Within harmonic transition-state theory on rev-vdW-DF2, the Ru(acac)3* → Ru(CH₃C(O)CHC(CH₂)O)(acac)2* + H* step on ruthenium (0001) bearing 3.1 adsorbed C₂H₅ per nm² (1.59 nm² cell, acac: acetylacetonate) (remark: this method missed its lab check on clean surfaces' barriers; may be too fast, as any rise to the separated fragments isn't counted) is found to have a base-10 logarithm of the forward reaction rate constant in s⁻¹ at 200 °C of 8.6, a base-10 logarithm of the forward reaction rate constant in s⁻¹ at 300 °C of 9.4 and a base-10 logarithm of the forward reaction rate constant in s⁻¹ at 400 °C of 9.9.
bond cleavage in CH₃CH(CH₃)OH* yielding CH₃CH(CH₃)O* and H* on the (110) facet of Mo after preadsorption of 2.3 C5H4Et per nm² (cell cross-section 1.75 nm^2) was studied in harmonic transition-state theory on optB88-vdW//rev-vdW-DF2 (remark: the same calculation in rev-vdW-DF2 missed its lab check on clean surfaces' barriers; may be too fast, as any rise to the separated fragments isn't counted), where its base-10 logarithm of the forward reaction rate constant in s⁻¹ at 200 °C equals 11.2, its base-10 logarithm of the forward reaction rate constant in s⁻¹ at 300 °C equals 11.5 and its base-10 logarithm of the forward reaction rate constant in s⁻¹ at 400 °C equals 11.7.
Within harmonic transition-state theory on RPBE//rev-vdW-DF2, the reaction CH3CH(CH2)CH3* → CH3C(CH2)CH3* + H* on Al-terminated θ-CuAl2(001) precovered with 2.7 (Cp) per nm² (cell cross-section 1.83 nm^2) (remark: the layer rearranges into a higher form than its reference, and a lower one may exist) is found to have a base-10 logarithm of the forward reaction rate constant in s⁻¹ at 200 °C of -0.9, a base-10 logarithm of the forward reaction rate constant in s⁻¹ at 300 °C of 1.6, a base-10 logarithm of the forward reaction rate constant in s⁻¹ at 400 °C of 3.3 and a log10 of the site-normalized backward rate constant in s⁻¹ at unit coverages, 300 °C of -3.2.
the reaction Ir(cod)(Cp)* → Ir(cyclo[CCHCHCHCH])(cod)* + H* on Ir(211) precovered with 7.7 O per nm² (1.82 nm² cell, cod: 1,5-cyclooctadiene) was studied in harmonic transition-state theory on RPBE//rev-vdW-DF2 (remark: the barrier may be too low, as DFT didn't follow the whole path; may be too fast, as any rise to the separated fragments isn't counted), where its base-10 logarithm of the forward reaction rate constant in s⁻¹ at 200 °C equals 4.0, its base-10 logarithm of the forward reaction rate constant in s⁻¹ at 300 °C equals 5.5 and its base-10 logarithm of the forward reaction rate constant in s⁻¹ at 400 °C equals 6.5.
splitting of Al(CH₃)₃* into Al(CH₃)₂* + CH₃* on the mixed aluminum/ruthenium-terminated RuAl(110) surface was studied in harmonic transition-state theory on RPBE//rev-vdW-DF2 (remark: further bonds break past the saddle), where its base-10 logarithm of the forward reaction rate constant in s⁻¹ at 200 °C equals 11.2, its base-10 logarithm of the forward reaction rate constant in s⁻¹ at 300 °C equals 11.4, its base-10 logarithm of the forward reaction rate constant in s⁻¹ at 400 °C equals 11.5, its log10 of the site-normalized backward rate constant in s⁻¹ at unit coverages, 300 °C equals 8.3 and its reactive sticking coefficient at 300 °C (log10) equals -1.1.
Within harmonic transition-state theory on RPBE//rev-vdW-DF2, the reaction cyclo[CH(SiI2)CHCHCHCH]* → cyclo[CH(SiI)CHCHCHCH]* + I* on Si-terminated hexagonal MoSi2(10-11) (remark: the surface itself rearranges; the saddle has no imaginary mode on a rigid slab; the barrier may be too low, as DFT didn't follow the whole path) is found to have a base-10 logarithm of the forward reaction rate constant in s⁻¹ at 200 °C of 11.3, a base-10 logarithm of the forward reaction rate constant in s⁻¹ at 300 °C of 11.5, a base-10 logarithm of the forward reaction rate constant in s⁻¹ at 400 °C of 11.7 and a log10 of the site-normalized backward rate constant in s⁻¹ at unit coverages, 300 °C of 1.2.
the reaction Al(CH3CH(CH2)CH3)(iPr-amd)* → Al(iPr-amd)* + CH3CH(CH2)CH3* on Al-terminated NiAl(100) (iPr-amd: N,N'-diisopropylacetamidinate) was studied in harmonic transition-state theory on rev-vdW-DF2 (remark: this method missed its lab check on barriers), where its base-10 logarithm of the forward reaction rate constant in s⁻¹ at 200 °C equals -1.7, its base-10 logarithm of the forward reaction rate constant in s⁻¹ at 300 °C equals 0.9, its base-10 logarithm of the forward reaction rate constant in s⁻¹ at 400 °C equals 2.7 and its log10 of the site-normalized backward rate constant in s⁻¹ at unit coverages, 300 °C equals -0.9.
Within harmonic transition-state theory on optB88-vdW//rev-vdW-DF2, the reaction NbCl₅* + Si* → NbCl₄* + SiCl* on Si-terminated NbSi₂(101̄2) precovered with 13.7 Si per nm² (cell cross-section 1.53 nm^2) (remark: the same calculation in rev-vdW-DF2 missed its lab check on clean surfaces' barriers; a ligand has nearly left the adsorbed molecule; the surface itself rearranges; the layer has a lower arrangement that the search missed; may be too fast, as any rise to the separated fragments isn't counted) is found to have a log10 of the forward rate coefficient in s⁻¹ per surface site at 200 °C, for unit coverages of the reactants of 4.8, a log10 of the forward rate coefficient in s⁻¹ per surface site at 300 °C, for unit coverages of the reactants of 6.2 and a log10 of the forward rate coefficient in s⁻¹ per surface site at 400 °C, for unit coverages of the reactants of 7.2.
Within harmonic transition-state theory on rev-vdW-DF2, the reaction Sc(Me-amd)2* → Sc(CH3NC(CH3)NCH2)(Me-amd)* + H* on Sc/Si-terminated ScSi(010) (axes c < a < b) (Me-amd: N,N'-dimethylacetamidinate) (remark: this method missed its lab check on barriers) is found to have a base-10 logarithm of the forward reaction rate constant in s⁻¹ at 200 °C of 4.0, a base-10 logarithm of the forward reaction rate constant in s⁻¹ at 300 °C of 5.5, a base-10 logarithm of the forward reaction rate constant in s⁻¹ at 400 °C of 6.6 and a log10 of the site-normalized backward rate constant in s⁻¹ at unit coverages, 300 °C of 4.8.
Within harmonic transition-state theory on RPBE//rev-vdW-DF2, Cl loss from adsorbed SiCl₄ to give SiCl₃* and Cl* on the Co/Si termination of CoSi(100) after preadsorption of 3.4 CO/nm² (cell cross-section 1.17 nm^2) (remark: DFT didn't follow the whole path; may be too fast, as any rise to the separated fragments isn't counted; the reactant is unbound in this method, so this means little) is found to have a base-10 logarithm of the forward reaction rate constant in s⁻¹ at 200 °C of 5.1, a base-10 logarithm of the forward reaction rate constant in s⁻¹ at 300 °C of 6.4 and a base-10 logarithm of the forward reaction rate constant in s⁻¹ at 400 °C of 7.3.
Within harmonic transition-state theory on rev-vdW-DF2, the reaction COH* → OH* + C* on Al-terminated Ni2Al3(10-11) (remark: this method missed its lab check on barriers) is found to have a base-10 logarithm of the forward reaction rate constant in s⁻¹ at 200 °C of 11.1, a base-10 logarithm of the forward reaction rate constant in s⁻¹ at 300 °C of 11.3, a base-10 logarithm of the forward reaction rate constant in s⁻¹ at 400 °C of 11.4 and a log10 of the site-normalized backward rate constant in s⁻¹ at unit coverages, 300 °C of -8.1.
Within harmonic transition-state theory on rev-vdW-DF2, the reaction AlCl₄* → AlCl₃* + Cl* on Al-terminated D023-ZrAl₃(110) (remark: this method missed its lab check on barriers; no saddle was found on the path) is found to have a base-10 logarithm of the forward reaction rate constant in s⁻¹ at 200 °C of 13.0, a base-10 logarithm of the forward reaction rate constant in s⁻¹ at 300 °C of 13.1, a base-10 logarithm of the forward reaction rate constant in s⁻¹ at 400 °C of 13.1 and a log10 of the site-normalized backward rate constant in s⁻¹ at unit coverages, 300 °C of 9.1.
the reaction Rh(C2H4)2(Cp)* → Rh(cyclo[CCHCHCHCH])(C2H4)2* + H* on Rh(211) precovered with 7.9 O per nm² (cell cross-section 1.78 nm^2) was studied in harmonic transition-state theory on r²SCAN+rVV10//rev-vdW-DF2 (remark: the same calculation in rev-vdW-DF2 missed its lab check on clean surfaces' barriers; the layer rearranges into a higher form than its reference, and a lower one may exist; an adsorbate's ring lies on the surface, and has nearly left its metal; an adsorbed state may be short-lived; the barrier may be too high, as the path starts above the reactants' lowest state; the slab's lower magnetic state isn't used; may be too fast, as any rise to the separated fragments isn't counted), where its base-10 logarithm of the forward reaction rate constant in s⁻¹ at 200 °C equals 5.7, its base-10 logarithm of the forward reaction rate constant in s⁻¹ at 300 °C equals 7.0 and its base-10 logarithm of the forward reaction rate constant in s⁻¹ at 400 °C equals 8.0.
Within harmonic transition-state theory on optB88-vdW//rev-vdW-DF2, the reaction CH2OH* → HCHO* + H* on Si-terminated HfSi(210) (axes b < c < a) (remark: the same calculation in rev-vdW-DF2 missed its lab check on barriers) is found to have a base-10 logarithm of the forward reaction rate constant in s⁻¹ at 200 °C of 7.7, a base-10 logarithm of the forward reaction rate constant in s⁻¹ at 300 °C of 8.6, a base-10 logarithm of the forward reaction rate constant in s⁻¹ at 400 °C of 9.2 and a log10 of the site-normalized backward rate constant in s⁻¹ at unit coverages, 300 °C of 0.9.
Within harmonic transition-state theory on rev-vdW-DF2, the reaction AlCpI* → AlI* + (Cp)* on Al/Cu-terminated η2-CuAl(001) (axes b < c < a) (remark: this method missed its lab check on barriers; an adsorbate has partly split; the saddle has no imaginary mode on a rigid slab) is found to have a base-10 logarithm of the forward reaction rate constant in s⁻¹ at 200 °C of 9.2, a base-10 logarithm of the forward reaction rate constant in s⁻¹ at 300 °C of 9.4 and a base-10 logarithm of the forward reaction rate constant in s⁻¹ at 400 °C of 9.6.
Within harmonic transition-state theory on RPBE//rev-vdW-DF2, the reaction SiH3N(CH3)2* → SiH2N(CH3)2* + H* on Si-terminated TaSi2(10-12) precovered with 6.5 I per nm² (1.53 nm² cell) (remark: the surface itself rearranges; an adsorbed state may be short-lived; it may split as it lands; the search may have missed a lower arrangement of the layer; may be too fast, as any rise to the separated fragments isn't counted; the reactant is unbound in this method, so this means little) is found to have a base-10 logarithm of the forward reaction rate constant in s⁻¹ at 200 °C of -23.3, a base-10 logarithm of the forward reaction rate constant in s⁻¹ at 300 °C of -17.6 and a base-10 logarithm of the forward reaction rate constant in s⁻¹ at 400 °C of -13.6.
*SiCl₂N(CH₃)₂ → *SiClN(CH₃)₂ + *Cl on the Co/Si-terminated CoSi₂(110) facet was studied in harmonic transition-state theory on r²SCAN+rVV10//rev-vdW-DF2 (remark: the same calculation in rev-vdW-DF2 missed its lab check on barriers), where its base-10 logarithm of the forward reaction rate constant in s⁻¹ at 200 °C equals 10.0, its base-10 logarithm of the forward reaction rate constant in s⁻¹ at 300 °C equals 10.7, its base-10 logarithm of the forward reaction rate constant in s⁻¹ at 400 °C equals 11.2 and its log10 of the site-normalized backward rate constant in s⁻¹ at unit coverages, 300 °C equals 11.1.
Within harmonic transition-state theory on r²SCAN+rVV10//rev-vdW-DF2, the reaction SiH2SiH2* → 2 SiH2* on Ni-terminated δ-Ni2Si(100) (axes b < a < c) precovered with 13.4 Si per nm² (cell cross-section 1.05 nm^2) (remark: the same calculation in rev-vdW-DF2 missed its lab check on clean surfaces' barriers; the surface itself rearranges; the barrier may be too high, as the path starts above the reactants' lowest state; the saddle has no imaginary mode on a rigid slab) is found to have a base-10 logarithm of the forward reaction rate constant in s⁻¹ at 200 °C of 1.5, a base-10 logarithm of the forward reaction rate constant in s⁻¹ at 300 °C of 3.4 and a base-10 logarithm of the forward reaction rate constant in s⁻¹ at 400 °C of 4.7.
Within harmonic transition-state theory on optB88-vdW//rev-vdW-DF2, SiH₄* → SiH₃* + H* on NiSi₂(111), Si-terminated, 7.8 CO nm⁻² precoverage (cell cross-section 1.15 nm^2) (remark: the same calculation in rev-vdW-DF2 missed its lab check on clean surfaces' barriers; the surface itself rearranges; the layer rearranges into a lower form than its reference; an adsorbed state may be short-lived; the layer has a lower arrangement that the search missed; counts from the reactant's rearranged layer; the top may be too high, as its layer is in a higher form than the reactant's; the layer is metastable; only an estimate, as no saddle converged) is found to have a base-10 logarithm of the forward reaction rate constant in s⁻¹ at 200 °C of 5.1, a base-10 logarithm of the forward reaction rate constant in s⁻¹ at 300 °C of 6.3 and a base-10 logarithm of the forward reaction rate constant in s⁻¹ at 400 °C of 7.2.
Ta(CH₃)₃Cl₂* dissociation to Ta(CH₃)₂Cl₂* and CH₃* on the Al-terminated Al₃Ta(110) surface at a precoverage of 17.2 H nm⁻² (cell cross-section 1.4 nm^2) was studied in harmonic transition-state theory on RPBE//rev-vdW-DF2 (remark: the surface itself rearranges; the layer rearranges into a higher form than its reference, and a lower one may exist; the search may have missed a lower arrangement of the layer; may include a further rebuilding of the surface; only an estimate, as no saddle converged; may be too fast, as any rise to the separated fragments isn't counted; DFT didn't follow the whole path; the reactant is unbound in this method, so this means little), where its base-10 logarithm of the forward reaction rate constant in s⁻¹ at 200 °C equals -1.4, its base-10 logarithm of the forward reaction rate constant in s⁻¹ at 300 °C equals 1.0 and its base-10 logarithm of the forward reaction rate constant in s⁻¹ at 400 °C equals 2.7.
the conversion of adsorbed Hf(NH)Cl₂ to adsorbed Hf(HCl)NCl on the Hf/N-terminated HfN(100) surface was studied in harmonic transition-state theory on r²SCAN+rVV10//rev-vdW-DF2 (remark: the same calculation in rev-vdW-DF2 missed its lab check on barriers), where its base-10 logarithm of the forward reaction rate constant in s⁻¹ at 200 °C equals -21.3, its base-10 logarithm of the forward reaction rate constant in s⁻¹ at 300 °C equals -15.2, its base-10 logarithm of the forward reaction rate constant in s⁻¹ at 400 °C equals -10.9 and its base-10 logarithm of the reverse reaction rate constant in s⁻¹ at 300 °C equals 10.6.
the reaction NiCp(NO)* → Ni(cyclo[CCHCHCHCH])(NO)* + H* on Ni/Si-terminated NiSi(111) precovered with 1.9 (Cp) per nm² (cell cross-section 1.54 nm^2) was studied in harmonic transition-state theory on optB88-vdW//rev-vdW-DF2 (remark: the same calculation in rev-vdW-DF2 missed its lab check on clean surfaces' barriers; may be too fast, as any rise to the separated fragments isn't counted), where its base-10 logarithm of the forward reaction rate constant in s⁻¹ at 200 °C equals -1.2, its base-10 logarithm of the forward reaction rate constant in s⁻¹ at 300 °C equals 1.2, its base-10 logarithm of the forward reaction rate constant in s⁻¹ at 400 °C equals 2.9 and its common logarithm of the reaction probability per surface collision from the gas phase at 300 °C, layer blocking not included equals 0.0.
the surface reaction iPr-amd(ads) + HCOOH(ads) → HiPr-amd(ads) + HCOO(ads) on Co(0001) (HiPr-amd: N,N'-diisopropylacetamidine, iPr-amd: N,N'-diisopropylacetamidinate) was studied in harmonic transition-state theory on RPBE//rev-vdW-DF2, where its log10 of the forward rate coefficient in s⁻¹ per surface site at 200 °C, for unit coverages of the reactants equals 5.5, its log10 of the forward rate coefficient in s⁻¹ per surface site at 300 °C, for unit coverages of the reactants equals 6.6, its log10 of the forward rate coefficient in s⁻¹ per surface site at 400 °C, for unit coverages of the reactants equals 7.4 and its log10 of the site-normalized backward rate constant in s⁻¹ at unit coverages, 300 °C equals 7.9.
Within harmonic transition-state theory on RPBE//rev-vdW-DF2, Cl transfer from adsorbed Ti(CH₃)Cl₃ to the surface, leaving adsorbed Ti(CH₃)Cl₂, on Si-terminated C54-TiSi₂(111) already bearing 8.8 CH₃ per square nanometer (cell cross-section 1.36 nm^2) (remark: the surface itself rearranges; an adsorbed state may be short-lived; it may split as it lands; the barrier may be too high, as the path starts above the reactants' lowest state; the layer rearranges into a higher form than its reference, and a lower one may exist; may include a further rebuilding of the surface; may be too fast, as any rise to the separated fragments isn't counted; the reactant is unbound in this method, so this means little) is found to have a base-10 logarithm of the forward reaction rate constant in s⁻¹ at 200 °C of -25.5, a base-10 logarithm of the forward reaction rate constant in s⁻¹ at 300 °C of -19.2 and a base-10 logarithm of the forward reaction rate constant in s⁻¹ at 400 °C of -14.7.